Compound & Case & Method & Work function [eV] \\
\hline
λ-MoFe$_2$ (0001) surface & half a plane of Fe termination above Mo & DFT-r2SCAN & 3.85 \\